Computed values

Task: estimate the ωB97M-V/SMD//B3LYP-D4 result for the Ge(SiH<sub>3</sub>)(OH)<sub>2</sub>-SiH<sub>3</sub> + H<sub>2</sub>O<sub>2</sub> reaction in water (Ge–Si bond oxidation, cluster model of SiGe) (1 further explicit water, etchant at 1 mol/L, multistep oxidation) (remark: this method missed its lab check; the change with temperature is unreliable; ωB97M-V's barriers for Ge and SiGe are far above those from measured etch rates).
Answer: decadic logarithm of the Eyring–Polanyi rate per bond in s⁻¹ at 80 °C with etchant at 1 mol dm⁻³ -2.1

Task: estimate the rev-vdW-DF2 result for an ordered monolayer of the amine C4H11N (R-NH2 → RNH2*, R = butyl) on bare rutile GeO2(110) (2.8 molecules per nm², 1 per cell) (remark: this kind of calculation missed its lab check; sensitive to the slab's thickness; such changes were mostly too negative).
Answer: coating-induced work function change Δφ from the vacuum level shift under flat-band conditions -2.81 eV

Q: What does HSE06 on r2SCAN geometries give for an O atom (bonded to 2 Ga and 1 Zn; 1.64 Å from the defect) at interstitial H (charge +1; as a hydroxyl; nearest metals Zn at 2.3 Å, Zn at 2.4 Å, Ga at 2.5 Å, Zn at 2.6 Å and Ga at 2.7 Å) in amorphous In-Ga-Zn-O (In:Ga:Zn = 1:3:6) (remark: such values missed their lab check; a learned potential made the glass)?
A: The nuclear quadrupole coupling constant C_Q of ¹⁷O is 4.57 MHz.

Q: What does HSE06 hybrid DFT give for an N vacancy with added H near the interface of Si3N4 on Si(001) (3.7 Å into the amorphous Si3N4 from interface 1) (remark: one site in one model; not checked against measurements)?
A: The hydrogen binding energy (positive when bound, relative to the free atom) for a charge-conserving reaction at q = 0 is 3.11 eV, the hydrogen binding energy (positive when bound, relative to the free atom) for a charge-conserving reaction at q = -1 is 1.38 eV, the energy gained on binding a free hydrogen atom when the Fermi level lies at the valence band maximum of silicon is 2.51 eV, the E<sub>bind</sub> (isolated H atom reference, E<sub>F</sub> = E<sub>V</sub> + E<sub>g</sub>/2 of Si, > 0 if bound) is 3.07 eV and the E<sub>bind</sub> (isolated H atom reference, E<sub>F</sub> = E<sub>CBM</sub>(Si), > 0 if bound) is 2.73 eV.

Task: estimate the rev-vdW-DF2 result for the decomposition Mo((CH<sub>3</sub>)<sub>3</sub>CN)2(N(CH<sub>3</sub>)<sub>2</sub>)2(a) → Mo((CH<sub>3</sub>)<sub>3</sub>CN)2(N(CH<sub>3</sub>)<sub>2</sub>)(a) + N(CH<sub>3</sub>)<sub>2</sub>(a) on pre-covered Mo(110), 9.1 CO nm⁻² (1.75 nm² cell) (remark: this method missed its lab check on clean surfaces' barriers; any barrier to entering the layer is left out).
Answer: apparent activation barrier, referenced to the gas-phase reactant -1.21 eV

Q: What does one-shot HSE06 on r2SCAN+rVV10 orbitals and geometries give for a freestanding (0001)-oriented α-Al<sub>2</sub>O<sub>3</sub> (corundum structure, R-3c) film 7 cation layers thick (indexed on a 4.8 × 4.8 × 13.0 Å cell, 2×2 cell, bare, doped with 2 Ca for Al and 1 O vacancy per 78 Å² cell, dopants in the second cation layer) (remark: not checked against measurements)?
A: The solution energy (taking up rock-salt CaO and giving off corundum) is 1.299 eV per Ca.

Q: What does HSE06 on r2SCAN geometries give for an O atom (bonded to 2 In and 1 Ga; 2.66 Å from the defect) at an O vacancy holding two H (charge +2; as one H on metal and a hydroxyl; the missing O was bonded to 2 In and 2 Zn; nearest metals Zn at 1.9 Å, In at 2.2 Å, In at 2.5 Å, Zn at 2.6 Å and Ga at 3.3 Å) in amorphous In-Ga-Zn-O (In:Ga:Zn = 1:1:2) (remark: such values missed their lab check; a learned potential made the glass)?
A: The nuclear quadrupole coupling constant C_Q of ¹⁷O is 5.21 MHz.

Q: What does PBEsol (partly with r2SCAN force constants) + T-matrix and Boltzmann transport give for Cd on Ga's site in beta-Ga2O3 (space group C2/m) (octahedral Ga site, charge -1, no free-carrier scattering, 1e20 defects/cm³) (remark: the same calculation in r2SCAN missed its lab check on dopants that give free carriers; the defect's scattering is probably a little low; the longest shear waves are probably too slow)?
A: The mean defect-induced phonon scattering rate at 1 THz is 0.34 ns⁻¹.

Task: estimate the HSE06 hybrid DFT result for a Te-for-O substitution in sapphire (Al<sub>2</sub>O<sub>3</sub>) (net spin 1 μB at charge +3 and 0 μB at charge +2, in a metastable form at charge +3) (remark: one charge is never the lowest (negative U); such values missed their lab check).
Answer: luminescence band width at 0 K for capture of an electron by the defect with charge +3 0.69 eV and emission linewidth at 0 K for hole capture by the +2 charge state 0.62 eV

Q: What does r2SCAN meta-GGA give for an O atom (bonded to 1 In and 2 Ga; 2.30 Å from the defect) at an O vacancy holding one H (charge -1; as H on metal; the missing O was bonded to 2 In and 2 Ga; nearest metals Ga at 1.9 Å, In at 2.1 Å, In at 2.2 Å, Ga at 2.3 Å and Ga at 3.6 Å) in amorphous In-Ga mixed oxide with a molar In-to-Ga ratio of 1:1 (remark: such values missed their lab check; a learned potential made the glass; metals trap two of the electrons, and in HSE06 such forms are almost never as stable as charge +1)?
A: The nuclear quadrupole coupling constant C_Q of ¹⁷O is 5.11 MHz and the electric-field-gradient (EFG) asymmetry η is 0.22.

Q: What does rev-vdW-DF2 give for the reaction Ru(EtCp)(dmpd)* → Ru(dmpd)* + (EtCp)* on Ru(10-15) precovered with 5.9 O per nm² (1.69 nm² cell, dmpd: 2,4-dimethylpentadienyl) (remark: this method missed its lab check on clean surfaces' barriers; the barrier may be far too high, as the path may not begin at the reactant's lowest pose; the layer rearranges into a higher form than its reference, and a lower one may exist; the search may have missed a lower arrangement of the layer; the clean surface's value is doubtful)?
A: The change in transition-state energy from the clean surface, with both energies relative to the gas is 3.53 eV.

Task: estimate the rev-vdW-DF2 result for PtF3 adsorbed on Si-terminated PtSi(011) (axes b < a < c) precovered with 12.7 Pt per nm² (1.58 nm² cell) (remark: the surface itself rearranges; a bond is so stretched that an adsorbate may be little more than its pieces; the layer rearranges into a lower form than its reference; an adsorbed state may be short-lived; the layer has a lower arrangement that the search missed; the layer is metastable).
Answer: nearest-neighbor distance from adsorbate Pt to surface Pt 2.56 Å, shortest F-Pt distance (adsorbate F, surface Pt) 2.09 Å and longest Pt–F bond in the adsorbed species 2.00 Å

Q: What does HSE06 (relaxed in HSE06) + transition-state theory with r2SCAN prefactors give for interstitial H in amorphous In-Ge oxide (In:Ge = 5:1) (mean over samples) (remark: a learned potential made the glass; the activation energy is too high, to judge by measurements on In-Ga-Zn oxides)?
A: The base-10 logarithm of the defect diffusivity in cm²/s at 100 °C, Fermi energy at the conduction band edge, with trapping at charge -1 is -16.7, the base-10 logarithm of the defect diffusivity in cm²/s at 200 °C, Fermi energy at the conduction band edge, with trapping at charge -1 is -13.6, the base-10 logarithm of the defect diffusivity in cm²/s at 300 °C, Fermi energy at the conduction band edge, with trapping at charge -1 is -11.5 and the base-10 logarithm of the defect diffusivity in cm²/s at 400 °C, Fermi energy at the conduction band edge, with trapping at charge -1 is -10.1.

Q: What does harmonic transition-state theory on optB88-vdW//rev-vdW-DF2 give for the reaction Al(hfac)* → Al* + hfac* on Al/Cu-terminated θ-CuAl2(101) (hfac: hexafluoroacetylacetonate) (remark: the same calculation in rev-vdW-DF2 missed its lab check on barriers; the surface itself rearranges; a much lower path may exist)?
A: The log₁₀(k_−1/s⁻¹), reverse step, per site with θ = 1 for each reacting adsorbate, T = 300 °C is 6.9.

Q: What does r2SCAN+rVV10 give for a C atom (in C6H17HfN3; bonded to 3 H and N; 4.6 Å above the adsorbate-free surface's top heavy atom; one of 3 alike) of reacted Hf(NMe2)4 (split into C6H17HfN3 (on N and Si), H (on N) and C2H6N (on Si)) on bare (10-10) β-Si<sub>3</sub>N<sub>4</sub> (coverage 0.76 per nm²) (remark: other products may be lower)?
A: The r(C-H) is 1.10 Å and the r(C-N) is 1.45 Å.

Task: estimate the rev-vdW-DF2 result for SiF2I2 adsorbed on Co/Si-terminated CoSi2(110) (remark: this method missed its lab check).
Answer: adsorption energy E<sub>ads</sub> (negative = bound) -0.82 eV and ΔE<sub>f</sub> [HF(g)/SiH<sub>4</sub>(g)/HI(g)/H<sub>2</sub>(g) reference] -4.58 eV